Computed values

Calculations on BaZrP2 in R-3m, No. 166 with PET-OMAD-S (machine-learned potential) yield a volume of 24 Å³ per atom.
Calculations on YInCu2Sn2S6 in C2, No. 5 with LAK (remark: doubtful: it includes the strain energy of another functional's geometry) yield a formation energy of -0.9 eV per atom.
With OFR2, we obtain for mercury substituting for indium (Hg_In) in Mg5PdIn in P4/mmm, No. 123 (1 of 4 replaced) (remark: doubtful: it includes the strain energy of another functional's geometry) a substitution energy of -0.1 eV.
Calculations on a (0001) slab of Mg2RuIn in P6_3/mmc, No. 194 (film thickness 8.3 Å) with PBEsol+DMFT yield a largest lasting moment of a d shell in the paramagnet of 0.114 μB, a largest instantaneous moment of a d shell of 1.366 μB and a mass enhancement of the quasiparticles of 1.140.
Calculations on a neutral vacant oxygen site (Va_O) in POF in P2_1, No. 4 (periodic cell with 36 atoms) with HSE06+D3 yield a mean outward shift of the defect site's first shell of neighbours of -0.303 Å and a largest shift of a host atom of 0.827 Å.
Calculations on Hg substituting for Al (site 1 of 4) in Al in P31m (1 in 54) with PBEsol yield a lattice constant a of 7.800 Å, a lattice constant c of 2.847 Å, a mean distance from the doped site to its 11 nearest neighbours of 2.852 Å and a change in volume per atom of 0.659 %.
With r²SCAN, we obtain for Mo substituting for Nb in Cu3Nb2O8 in P-1 (1 in 4) (remark: not the ground state) a substitution energy of 2.4 eV.
Calculations on a neutral native rubidium interstitial (Rb_i) in Rb2LiVO4 in Cmc2_1, No. 36 (periodic cell with 32 atoms) with SCAN yield a net spin moment of the cell of 1 μB and a largest spin moment on one atom of 0.819 μB.
Calculations on La2Ag4AlCdIn2 in P4mm, No. 99 with r²SCAN (remark: doubtful: the cell and its end members may not have kept one structure) yield an energy of mixing from LaAg2AlIn and LaAg2CdIn in the P4/mmm structure of 2.038 meV/atom.
Calculations on Co3Ga2Ge2 in Immm, No. 71 with PBEsol yield a density of states within about 0.4 eV of the Fermi level of 0.567 states/eV per atom, a shear modulus (Hill average) of 72.91 GPa, a Young's modulus (Hill average) of 190.1 GPa and a Poisson's ratio (Hill average) of 0.303.
Calculations on the (010) surface of CuIrS2 in P21/m (12.5 Å film) with HSE06 yield a computed band gap of 1.1 eV.
With AM05, we obtain for Cs2Rb2Ag3AuS2Se2 in P1 (remark: doubtful: the cells may differ in a second way, such as a distortion that only some of them made, so their differences needn't come from the stated change) a computed band gap of 1.9 eV.